Simulation summary

With rev-vdW-DF2, we obtain for the reaction CHCHCHCHCCHC* → CCHCHCHCCHC* + H* on Ru(10-11) (remark: this method missed its lab check) an activation energy from the adsorbed reactant of 0.22 eV.

Calculations on the reaction MoH2Cp2* → MoHCp2* + H* on Mo(110) precovered with 11.4 O per nm² (supercell area of 1.75 nm²) with r2SCAN+rVV10//rev-vdW-DF2 (remark: the same calculation in rev-vdW-DF2 missed its lab check on clean surfaces' barriers; the layer has a lower arrangement that the search missed; the barrier may be far too high, as the path may not begin at the reactant's lowest pose; the layer rearranges into a higher form than its reference, and a lower one may exist; a lower path, on which other bonds change too, may exist) yield an activation energy from the adsorbed reactant of 1.84 eV and a transition-state energy referenced to the vapour-phase reactant of -0.55 eV.